## La2PdGe (space group No. 38)
DFT (r2SCAN) results
average La Bader charge: 1.41 e
average Pd Bader charge: -1.36 e
average Ge Bader charge: -1.45 e

## SrCaAs2 (space group P-62m)
r2SCAN+rVV10 results
average Sr Bader charge: 1.41 e
average Ca Bader charge: 1.42 e
average As Bader charge: -1.41 e

## HfZrSb (space group P4/nmm)
DFT (r2SCAN) results
average Hf Bader charge: 0.61 e
average Zr Bader charge: 1.22 e
average Sb Bader charge: -1.83 e

## MnInSn2S5 (space group P21)
r2SCAN+rVV10 results
average Mn Bader charge: 1.17 e
average In Bader charge: 1.44 e
average Sn Bader charge: 1.06 e
average S Bader charge: -0.95 e